[r2SCAN meta-GGA] PrPdCd (P-62m): superconducting temperature at other mu star without 4f moments (0.10) = 1.3 K, superconducting temperature at other mu star without 4f moments (0.16) = 0.40 K
[r2SCAN meta-GGA] HoNi4As2 (P42/mnm, #136): superconducting temperature at other mu star without 4f moments (0.10) = 0.00 K, superconducting temperature at other mu star without 4f moments (0.16) = 0.00 K
[r2SCAN meta-GGA] Ho4Rh7Ge6 (Im-3m, #229): superconducting temperature at other mu star without 4f moments (0.10) = 0.36 K, superconducting temperature at other mu star without 4f moments (0.16) = 0.00 K
[r2SCAN meta-GGA] TbRuSi (Pnma, #62): superconducting temperature at other mu star without 4f moments (0.10) = 3.3 K, superconducting temperature at other mu star without 4f moments (0.16) = 1.3 K
[r2SCAN meta-GGA] TbCoSi3 (I4mm): superconducting temperature at other mu star without 4f moments (0.10) = 0.37 K, superconducting temperature at other mu star without 4f moments (0.16) = 0.00 K
[r2SCAN meta-GGA] Ho2OsGe2 (C2/m, #12): superconducting temperature at other mu star without 4f moments (0.10) = 1.7 K, superconducting temperature at other mu star without 4f moments (0.16) = 0.56 K
[r2SCAN meta-GGA] HoCo2Si2 (I4/mmm, #139): superconducting temperature at other mu star without 4f moments (0.10) = 0.00 K, superconducting temperature at other mu star without 4f moments (0.16) = 0.00 K
[r2SCAN meta-GGA] Nd2RhSi3 (P6/mmm, #191): superconducting temperature at other mu star without 4f moments (0.10) = 1.8 K, superconducting temperature at other mu star without 4f moments (0.16) = 0.46 K
[r2SCAN meta-GGA] SmCoC2 (Amm2, #38): superconducting temperature at other mu star without 4f moments (0.10) = 0.00 K, superconducting temperature at other mu star without 4f moments (0.16) = 0.00 K
[r2SCAN meta-GGA] HoAu3Al7 (R-3c, #167): superconducting temperature at other mu star without 4f moments (0.10) = 0.00 K, superconducting temperature at other mu star without 4f moments (0.16) = 0.00 K
[r2SCAN meta-GGA] AuCu3-type HoGa3: superconducting temperature at other mu star without 4f moments (0.10) = 4.7 K, superconducting temperature at other mu star without 4f moments (0.16) = 2.4 K
[r2SCAN meta-GGA] DyNiGe (Pnma, #62): superconducting temperature at other mu star without 4f moments (0.10) = 1.3 K, superconducting temperature at other mu star without 4f moments (0.16) = 0.32 K
[r2SCAN meta-GGA] Heusler NdAg2In: superconducting temperature at other mu star without 4f moments (0.10) = 0.48 K, superconducting temperature at other mu star without 4f moments (0.16) = 0.10 K
[r2SCAN meta-GGA] Pr4C2Cl5 (Immm): superconducting temperature at other mu star without 4f moments (0.10) = 0.52 K, superconducting temperature at other mu star without 4f moments (0.16) = 0.11 K
[r2SCAN meta-GGA] SmRhSn (P-62m, #189): superconducting temperature at other mu star without 4f moments (0.10) = 6.4 K, superconducting temperature at other mu star without 4f moments (0.16) = 3.8 K
[r2SCAN meta-GGA] Tb3Cu4Si4 (Immm, #71): superconducting temperature at other mu star without 4f moments (0.10) = 0.00 K, superconducting temperature at other mu star without 4f moments (0.16) = 0.00 K
[r2SCAN meta-GGA] Er2CdGe2 (P4/mbm, #127): superconducting temperature at other mu star without 4f moments (0.10) = 0.00 K, superconducting temperature at other mu star without 4f moments (0.16) = 0.00 K
[r2SCAN meta-GGA] DyPt4In4 (P63/mmc): superconducting temperature at other mu star without 4f moments (0.10) = 0.10 K, superconducting temperature at other mu star without 4f moments (0.16) = 0.00 K
[r2SCAN meta-GGA] TbNi2Si2 (I4/mmm, #139): superconducting temperature at other mu star without 4f moments (0.10) = 0.99 K, superconducting temperature at other mu star without 4f moments (0.16) = 0.15 K
[r2SCAN meta-GGA] HoAgPb (P63mc): superconducting temperature at other mu star without 4f moments (0.10) = 0.00 K, superconducting temperature at other mu star without 4f moments (0.16) = 0.00 K
[r2SCAN meta-GGA] SmPdIn (P-62m, #189): superconducting temperature at other mu star without 4f moments (0.10) = 9.4 K, superconducting temperature at other mu star without 4f moments (0.16) = 6.6 K
[r2SCAN meta-GGA] PrAl2Si2 (P-3m1, #164): superconducting temperature at other mu star without 4f moments (0.10) = 0.00 K, superconducting temperature at other mu star without 4f moments (0.16) = 0.00 K
[r2SCAN meta-GGA] NdNiSn (Pnma): superconducting temperature at other mu star without 4f moments (0.10) = 1.8 K, superconducting temperature at other mu star without 4f moments (0.16) = 0.63 K
[r2SCAN meta-GGA] TmPdSn (P-62m, #189): superconducting temperature at other mu star without 4f moments (0.10) = 0.17 K, superconducting temperature at other mu star without 4f moments (0.16) = 0.00 K